{"formula": "α-quartz SiO2(0001) with 9.7 F per nm²", "case": "recoil ejection of O from the surface, O atom 1.87 Å below the topmost atom, with 2 O-Si bonds to the surface, recoil along the outward surface normal, 1.44 nm² cell, 0 K", "xc": "r2SCAN molecular dynamics", "remark": "not checked against measurements", "estimated residual outward kinetic energy of O after escape, for a recoil energy of 12.62 eV [eV]": 0.20, "estimated residual outward kinetic energy of O after escape, for a recoil energy of 13.62 eV [eV]": 1.75}